Computed values

interstitial hydrogen in amorphous InGaZnO4 quenched at 3 K/ps, H attached to In at a distance of 1.82 Å, q = -1, no O closer to H than the one at 2.57 Å; DFT (r2SCAN) (remark: a learned potential made the glass; this method's wavenumbers just missed their lab check); highest harmonic wavenumber of H 1430 cm-1; Bader charge of H -0.44 e
silicon (amorphous, hydrogenated, 10 at.% H, cell formula H12Si108), reaction Si-H + HF → Si-F + H2 of one molecule with one Si-H bond, at one 1.49 Å bond picked for a low transition state, with the attacked Si bonded to H at 1.49, H at 1.49, Si at 2.30 and Si at 2.30 Å, and the leaving H to Si at 1.49 Å, the 2nd of 2 such, at the transition state; r2SCAN+rVV10 (remark: a learned potential made the glass; other bonds change too; the highest of 2 saddles); imaginary wavenumber with the rest of the glass held still 509 cm-1; distance from the attacked Si to the leaving H 1.66 Å; distance from the attacked Si to the molecule's F 2.72 Å; distance from the molecule's F to the transferred H 1.29 Å; distance from the leaving H to the transferred H 0.93 Å
SiC in P63mc, #186, substitutional Al on the C site at the (5,3) triple Shockley stacking fault on the (0001) plane, 4H, Zhdanov sequence running toward the Si face, q = -1, with respect to the same defect at the bulk cubic site on the polar fault's low-energy side; r2SCAN (VASP) (remark: not checked against measurements; uncertain by about 0.01 eV from the potential step across the fault); site energy (0.9 Å from the fault's middle towards the cation face, in cubic stacking) 0.010 eV; site energy (1.6 Å from the fault's middle towards the anion face, in cubic stacking) 0.110 eV; site energy (3.5 Å from the fault's middle towards the cation face, in hexagonal stacking) 0.061 eV; site energy (4.1 Å from the fault's middle towards the anion face, in cubic stacking) 0.158 eV; site energy (14.2 Å from the fault's middle towards the anion face, in hexagonal stacking) 0.304 eV
the reaction CHNH* → CNH* + H* on Si/Ti-terminated C54-TiSi2(131) (axes a < b < c); harmonic transition-state theory on rev-vdW-DF2 (remark: this method missed its lab check on barriers); log10 of the forward rate constant in s⁻¹ (200 °C) 6.7; log10 of the forward rate constant in s⁻¹ (300 °C) 8.0; log10 of the forward rate constant in s⁻¹ (400 °C) 8.9; log10 of the backward rate constant in s⁻¹ (300 °C, per site at unit coverages) 10.5
reaction cyclo[C(CH2CH3)(SiH)CHCHCHCH]* → cyclo[C(CH2CH3)(Si)CHCHCHCH]* + H* on Ni/Si-terminated NiSi(010) (axes b < a < c); rev-vdW-DF2; Si-H distance in the transition state (breaking bond) 2.01 Å; magnitude of the transition state's imaginary frequency (rigid slab) 85 cm-1; net Bader charge on the adsorbate in the transition state -1.25 e; zero-point correction to the forward barrier -0.09 eV
surface reaction CH3CH_ads → CH2CH_ads + H_ads on CoSi2(110), Co/Si termination; RPBE//rev-vdW-DF2 (remark: not checked against measurements); reaction energy (each species adsorbed separately) 0.36 eV
tetragonal PbTiO3 in P4mm, #99, As substitutional on Pb (As_Pb); DD-RSH-CAM (remark: a lower state may be missing; this method missed its lab check on levels); zero phonon line (hole capture at charge 0) 2.81 eV; relaxation energy (hole capture at charge 0) 1.13 eV; mean phonon energy (hole capture at charge 0) 77 meV; lower bound on the Huang Rhys factor (hole capture at charge 0) 14.7; classical barrier to nonradiative capture (hole capture at charge 0) 0.63 eV; emission peak if radiative (hole capture at charge 0) 1.68 eV
the aqueous cleavage of the Ga-O bond of Ga(OH)2(H2O)-OGa(OH)2(H2O) (a cluster model of Ga2O3) by F⁻, 3 further explicit waters, etchant at 1 mol/L, a path on which the metal first binds the new group; r2SCAN-D4/SMD//B3LYP-D4 (remark: this method missed its lab check; includes the metal's uptake of water; the metal may hold too few waters; forms with a further bridge, which can be much lower, were left out); Gibbs energy of the reactant complex relative to the separated reactants (25 °C) -14.4 kJ/mol; Gibbs energy of the first transition state relative to the separated reactants (Ga-F forms, 25 °C) 13.7 kJ/mol; Gibbs energy of the intermediate relative to the separated reactants (with the bond whole and a new group other than water on the metal, 25 °C) -24.0 kJ/mol; Gibbs energy of the second transition state relative to the separated reactants (Ga-O breaks, 25 °C) -1.8 kJ/mol; Gibbs energy of the product complex relative to the separated reactants (25 °C) -15.5 kJ/mol
Si-Si scission by HF2⁻(aq) (Si model cluster: Si(SiH3)(OH)F-SiH3), associative attack at 1 molar etchant, with 3 more water molecules included explicitly; DLPNO-CCSD(T)/CBS//B3LYP-D4 plus ωB97M-V/SMD solvation (remark: this method missed its lab check); Gibbs energy of the product complex relative to the separated reactants (25 °C) -126.5 kJ/mol
splitting of the Ge–Ge bond of the SiGe model cluster GeH(SiH3)2-GeH3 in water with HF2⁻ as the etching species, adduct-free direct pathway, 1 M etchant, 3 added explicit waters; ωB97M-V/SMD//B3LYP-D4 (remark: this method missed its lab check; no saddle was found, so a constrained structure stands in for it; a structure keeps a stray imaginary mode); Gibbs energy of the second transition state relative to the separated reactants (Ge-O forms and H transfer, 25 °C) 155.6 kJ/mol
Pt in Fm-3m, #225, densely packed step exposing a triangular microfacet (step B) on the (111) facet, one atomic layer in height, derived from (775) without reconstruction, steps separated by terraces of width 15.2 Å; r2SCAN+rVV10 on rescaled PBEsol geometries (remark: run without spin, though a magnetic state lies lower; such dipoles came out smaller than the few measured ones); step dipole moment per period (positive if it lowers the work function) 0.198 D
α-cristobalite SiO2(101) terminated by 4.9 non-geminal single silanol groups per nm², reaction O-AlMe2* + H → O-AlMe* + CH4 (ligand's removal by a hydrogen atom; following O-H* + AlMe3 → O-AlMe2* + CH4; the grafted Al is bonded to one O and one OH of the surface), surface cell area 1.63 nm²; HSE06-D3(BJ)//r2SCAN+rVV10 (remark: not checked against measurements); adsorption energy before reaction (negative if bound) -0.02 eV; reaction energy (from the separated reactants to the separated products) -0.89 eV; reaction energy (from the separated reactants to the adsorbed products, before desorption) -1.11 eV; desorption energy of the gaseous product 0.22 eV
elementary step SiCl3F* + * → SiCl3* + F* on Mo5Si3(110) with Si termination; r2SCAN+rVV10//rev-vdW-DF2 (remark: not checked against measurements); reaction energy (each species adsorbed separately) -0.60 eV
V_O–N complex near the a-Al2O3/a-In3GaZn2O8 interface, z = 0.4 Å into amorphous Al2O3, with z = 0 at interface 2; TASK (remark: one site in one model; one charge is only metastable; includes a wider rearrangement of the stack; the same calculation in HSE06 missed its lab check); transition level above valence band of amorphous In3GaZn2O8 (+1/0) -0.01 eV
zinc-blende Si0.5Ge0.5, vacant Ge site adjacent to a Sb substitutional on Si (Va_Ge–Sb_Si), alloy with ordered site occupancy, spin-only moment 0 μ_B at charge state -1, 1 μ_B at charge state -2; DFT (r2SCAN) (remark: it has rearranged away from the named sites; the same atoms are lower as another defect); mass-weighted displacement ΔQ between the charge states (-1/-2) 9.00 amu^½ Å; largest displacement of an atom between the charge states (-1/-2) 0.61 Å
pair of neutral B and Au atoms in vacuum, energies in the center-of-mass system, classical scattering by the repulsive branch of the lowest state identified; scalar-relativistic r2SCAN (remark: not checked against measurements); momentum-transfer cross section (at 100 eV) 2.60 Å²; momentum-transfer cross section (at 300 eV) 1.56 Å²; momentum-transfer cross section (at 1000 eV) 0.757 Å²; momentum-transfer cross section (at 3000 eV) 0.344 Å²
W, substitutional Au impurity (Au_W); DFT (PBEsol) (remark: this method missed its lab check); change in formation energy at a hydrostatic volume change of -1.5% 40 meV; change in formation energy at a hydrostatic volume change of +1.5% -42 meV; change in formation energy at -2% biaxial strain in the (110) plane 43 meV; change in formation energy at +2% biaxial strain in the (110) plane -87 meV; change in formation energy at -1% strain under uniaxial stress along [100] -1 meV; change in formation energy at +1% strain under uniaxial stress along [100] -25 meV
capacitor at V = 0 (film: wurtzite Al0.67Sc0.33N (0001), both electrodes: TiN (111) with Ti termination), 16-cation-layer film, minority cations ordered in zigzag chains, rocksalt TiN electrodes strained to the film lattice, monodomain with sharp interfaces, at the contact where P points toward the electrode; r2SCAN+rVV10 (remark: not checked against measurements; the electrode is strained by up to 5.6%); distance from the film's outermost cations to the electrode's first plane 2.60 Å; buckling of the electrode's first plane 0.22 Å; Bader charge of the nearer half of the electrode 0.01 e/nm²; mean Bader charge of the film's outermost N -2.23 e; greatest height of the film's N beyond its outermost cations -0.50 Å
Si, substitutional Tl impurity (Tl_Si), spin-polarized, total moment 1 μB at charge state 0 and 0 μB at charge state -1; DD-r2SCAN (remark: such values missed their lab check); effective phonon energy (charge 0, along the 0/-1 configuration coordinate) 17 meV; relaxation energy (charge -1, from the geometry of charge 0) 0.13 eV; Huang Rhys factor (charge -1, from the geometry of charge 0) 5.9; effective phonon energy (charge -1, along the 0/-1 configuration coordinate) 21 meV; emission width at 0 K (electron capture at charge 0) 0.13 eV
clean RuAl(110), Co atom (bonded to 6 C, and to 2 Al and 2 Ru of the surface) of intact adsorbed CoCp2, θ = 1.00 nm⁻²; PBEsol ΔSCF on r2SCAN+rVV10 geometries (remark: its lab check passed, but had no case like this; partly dissociated, with a bond stretched by over 18%; its calibration, in a metal, may not carry over; at best metastable, as a reacted form is lower; less sure for a transition metal in a compound); core-level Co 2p3/2 binding energy (from the Fermi level, calibrated to one measured line) 778.64 eV
gas-phase reaction Si(NEt2)4 + H2O → Si(NEt2)3(OH) + HNEt2; transition-state theory on ωB97M(2)//PBE0-D3(BJ) (remark: not checked against measurements; the barrier from the reactants' complex may be much higher); log10 of the rate per molecule in s⁻¹ under 100 Pa of the co-reactant (200 °C) -11.4; log10 of the rate per molecule in s⁻¹ under 100 Pa of the co-reactant (300 °C) -9.1; log10 of the rate per molecule in s⁻¹ under 100 Pa of the co-reactant (400 °C) -7.5
an isolated pair of neutral As and Os atoms, lowest electronic state found, spin-unrestricted; scalar-relativistic r2SCAN; expectation value of S² (0.35 Å apart) 0.77; expectation value of S² (0.4 Å apart) 3.75; expectation value of S² (0.45 Å apart) 3.75; expectation value of S² (0.5 Å apart) 0.77; expectation value of S² (0.6 Å apart) 0.76; expectation value of S² (0.7 Å apart) 0.76
(110) face of bare molybdenum, ordered monolayer of the carboxylic acid C12H24O2 (R-COOH → RCOO* + ½ H2, R = undecyl), molecules packed at 4.09 per nm², 2 to a cell; optB88-vdW on rev-vdW-DF2 geometries (remark: this kind of calculation missed its lab check; such changes were mostly too negative; noisy by about 0.05 eV; a carboxylate has bent over, and binds through its carbon too); change in work function on coating -0.69 eV
the reaction Al(iPr-amd)Cl2* → Al(iPr-amd)Cl* + Cl* on Al-terminated θ-CuAl2(001), iPr-amd: N,N'-diisopropylacetamidinate; RPBE//rev-vdW-DF2 (remark: this method puts whole depositions too far uphill); reaction energy (each species adsorbed separately) -0.55 eV
dissociation of gaseous C2H5F into CH2F and CH3, parent molecule: fluoroethane; r2SCAN-D4//ωB97X-D3(BJ) (remark: not checked against measurements); bond dissociation energy at 0 K 3.58 eV
Ti on Al's site in a stack of amorphous Al2O3 between TiN(001) electrodes, 2.0 Å from the electrode's outer plane at interface 1, at a site bonded to 4 O, 8.6×10¹³ per cm²; DFT (PBEsol) (remark: one site in one model; the defect moves or rebonds away from this site; includes a wider rearrangement of the stack; not checked against measurements); formation energy at the electrode's Fermi level (against hcp Ti and fcc Al) 0.06 eV
gas-phase dissociation SnPhCl3 → SnPhCl2 + Cl; r2SCAN-D4//ωB97X-D3(BJ) (remark: not checked against measurements); bond dissociation energy at 0 K 3.66 eV
interstitial O in amorphous In-Ga-Zn oxide (In:Ga:Zn = 4:2:3), at a site where it rests at charge 0 as a peroxide ion, with O bonded to Ga at 1.92 Å, Zn at 2.08 Å, and O bonded to Zn at 1.94 Å, Zn at 1.99 Å; DFT (r2SCAN) (remark: a learned potential made the glass; not checked against measurements, and a related check on crystals missed; one site in one model); transition level above valence band (0/-2) 0.52 eV
β-Si3N4(0001) with 6.0 OH and 6.0 NH per nm², tricarbonyl(trimethylenemethane)ruthenium adsorbed, 1.50 nm² cell; transition-state theory on HSE06-D3(BJ)//r2SCAN+rVV10 (remark: not checked against measurements; the slab has a lower form); Arrhenius activation energy of molecular desorption (250 °C) 0.52 eV; log10 of the rate constant of molecular desorption in s⁻¹ (150 °C) 11.0; log10 of the rate constant of molecular desorption in s⁻¹ (250 °C) 12.2; log10 of the rate constant of molecular desorption in s⁻¹ (350 °C) 13.0
Al, Mg-vacancy complex (Va_Al–Mg_Al), most stable configuration on the diffusion path; DFT (PBEsol) (remark: a rival form or path lies close; this method missed its lab check); lowest principal value of the elastic dipole (positive if it expands the crystal) 0.1 eV; middle principal value of the elastic dipole (positive if it expands the crystal) 0.1 eV; highest principal value of the elastic dipole (positive if it expands the crystal) 0.2 eV
gas-phase dissociative ionization e⁻ + SiCpH2 → SiH2⁺ + Cp + 2 e⁻; CCSD(T)//ωB97X-D3(BJ) (remark: not checked against measurements); thermochemical threshold energy at 0 K 11.15 eV
aqueous-phase oxidation of GeHF2-SiH3 (a model cluster for SiGe) with H2O2 at the Ge-Si bond, 3 extra explicit H2O, [etchant] = 1 M, multistep oxidation pathway; ωB97M-V/SMD//B3LYP-D4 (remark: this method missed its lab check; ωB97M-V's barriers for Ge and SiGe are far above those from measured etch rates); gas-phase electronic part of the Gibbs energy barrier at 25 °C -25.5 kJ/mol; continuum solvation part of the Gibbs energy barrier at 25 °C 52.3 kJ/mol; zero-point part of the Gibbs energy barrier at 25 °C 3.6 kJ/mol; thermal enthalpy part of the Gibbs energy barrier at 25 °C -3.4 kJ/mol; entropic (-TΔS) part of the Gibbs energy barrier at 25 °C 58.4 kJ/mol